With PBEsol, we obtain for a 2D form of ordered InTe$_{0.125}$S$_{0.25}$Se$_{0.625}$ (remark: doubtful) an electron affinity (EA) of 4.29 eV.
Calculations on a (11$\bar{2}$0)-oriented rhombohedral Al$_2$Ga$_3$N$_3$P$_2$ surface (No. 160) (6.8-Å-thick slab) with LDA yield an electron affinity (EA) of 4.39 eV.
With HISS, we obtain for a (11$\bar{2}$0)-oriented hexagonal BCNa surface (No. 194) (4.2-Å-thick slab) an electron affinity (EA) of 1.98 eV.
Calculations on a V$_\text{O}^{0}$ center (site 3 of 3) in a sheet of MnMoO$_6$Te (36 atoms/cell) with r²SCAN (remark: doubtful) yield an electron affinity (EA) of 4.77 eV.
Calculations on a (100)-cut slab of EuFSbZn (roughly 8 angstroms thick) with HSEsol (remark: doubtful: this k-mesh is coarse for a metal) yield an electron affinity (EA) of 2.51 eV.
Calculations on a 2D form of monoclinic NiC$_4$N$_2$H$_8$O$_4$ (No. 12) (1L) with PBEsol+U+SOC yield an electron affinity (EA) of 2.90 eV.
Calculations on the (010) surface of BaC2 (C2/c) (7.1 Å film) with PBEsol (remark: doubtful: the cells may differ in a second way, such as a distortion that only some of them made, so their differences needn't come from the stated change) yield an electron affinity (EA) of 2.23 eV.
With MS-PBEl, we obtain for a (110)-oriented tetragonal FrInO$_2$ surface (No. 122) (15.7-Å-thick slab) an electron affinity (EA) of 2.53 eV.
With r²SCAN, we obtain for a (010)-oriented monoclinic CdSe$_3$Zn$_2$ surface (No. 9) (6.1-Å-thick slab) an electron affinity (EA) of 3.66 eV.
Calculations on a (110)-oriented orthorhombic OS$_2$Sb$_2$ surface (No. 36) (14.8-Å-thick slab) with mTASK yield an electron affinity (EA) of 3.36 eV.
Calculations on the (010) surface of RbBeCl3 (Cmc21) (13.7 Å film) with WC yield an electron affinity (EA) of 1.58 eV.
With BLYP, we obtain for a (110)-oriented monoclinic Cs$_2$S$_4$Sn$_2$Sr surface (No. 12) (7.9-Å-thick slab) an electron affinity (EA) of 2.13 eV.
With LDA, we obtain for a (100)-oriented tetragonal ClKMoO$_5$P surface (No. 129) (6.4-Å-thick slab) an electron affinity (EA) of 4.25 eV.
With r²SCAN, we obtain for a (010)-oriented orthorhombic AgHfInS$_3$ surface (No. 63) (15.0-Å-thick slab) an electron affinity (EA) of 4.49 eV.
With HISS, we obtain for a (11$\bar{2}$0)-cut slab of Al$_2$As$_2$InN (~8 Å thick, indexed on the ordered crystal's axes) an electron affinity (EA) of 4.03 eV.
With r2SCAN+D3(BJ)-ATM, we obtain for a 2D form of monoclinic BrRhTe (No. 12) (1L) an electron affinity (EA) of 4.34 eV.
With SCAN, we obtain for a 2D form of triclinic S$_3$Sb$_2$ (No. 2) (thickness of 2 layers) an electron affinity (EA) of 3.37 eV.
Calculations on a (11$\bar{2}$0)-oriented rhombohedral Cs$_4$HgP$_2$ surface (No. 166) (9.2-Å-thick slab) with PBEsol yield an electron affinity (EA) of 1.98 eV.
With PBEsol, we obtain for a 2D form of ordered Sn$_{0.5}$Ge$_{0.5}$S$_{0.75}$Se$_{1.25}$ (remark: doubtful) an electron affinity (EA) of 5.63 eV.
With PBEsol, we obtain for a (11$\bar{2}$0)-oriented rhombohedral AlBN$_2$ surface (No. 160) (4.3-Å-thick slab) an electron affinity (EA) of 3.83 eV.
With HSE06, we obtain for a (001)-oriented scheelite-type CrErO$_4$ surface (5.6-Å-thick slab) (remark: doubtful) an electron affinity (EA) of 4.64 eV.
Calculations on a (010)-oriented orthorhombic ordered Si$_{0.5}$Sn$_{0.5}$ surface (No. 58) (12.7-Å-thick slab passivated with hydrogen) with r²SCAN yield an electron affinity (EA) of 3.48 eV.
With r2SCAN+D4, we obtain for the (100) surface of Cd2SeTe (P4/nmm) (4.2 Å film) an electron affinity (EA) of 3.99 eV.
Calculations on a (110)-oriented monoclinic BaBr$_2$O$_6$ surface (No. 15) (12.3-Å-thick slab) with HSEsol yield an electron affinity (EA) of 1.94 eV.